Calculated properties

* Ge₃As₂Se₆ (R-3m): r2SCAN+rVV10 volumetric mass density 5.67 g cm⁻³, E_compound − E_competing phases 112 meV per atom, atomization energy per atom 3.27 eV atom⁻¹
* PbCu₂Se₂S (Cmc2₁): r2SCAN meta-GGA volumetric mass density 6.20 g cm⁻³, E_compound − E_competing phases 113 meV per atom, atomization energy per atom 3.38 eV atom⁻¹, DOS at E_F 0.92 per eV per atom
* FeV₂O₆ (C2/c): r2SCAN+U bulk modulus 63 GPa
* Ba3SrMg2Si4O14 (Cm): r2SCAN meta-GGA V/N 14.9 Å3/atom
* perovskite CdHfO₃: r2SCAN meta-GGA r2SCAN-calculated ε_inf 4.70
* Sr₃AlO₄F (I4/mcm), (101) surface plane: r2SCAN meta-GGA ionization potential 4.98 eV
* Th₄CSe₃ (Cmmm): r2SCAN meta-GGA formation enthalpy -1.45 eV atom⁻¹
* MgNi2O4 (I41/amd): r2SCAN meta-GGA bulk modulus 176 GPa
* BaZn₂O₃ (Immm): r2SCAN meta-GGA shear modulus μ 56 GPa, Young's modulus 146 GPa
* NaPd₃H₂ (Cmmm): DFT-LDA bulk modulus 141 GPa
* inverse Heusler Fe2CoSi (F-43m): r2SCAN meta-GGA shear modulus μ 112 GPa, Young's modulus 287 GPa
* MgBeTe₂ (I-42d), (102) surface plane: r2SCAN meta-GGA ionization potential 5.76 eV